C_Si defect near the polar-face SiO2/4H-SiC interface, 0.8 Å into the 4H-SiC from interface 1, the Si face, (0001), of 4H-SiC against SiO2, at a site bonded to 3 C + 1 O / HISS (remark: one site in one model; not converged with the cell's size; the same calculation in HSE06 missed its lab check) / Fermi level above the 4H-SiC VBM at which charge states 0 and -2 have equal formation energy 3.45 eV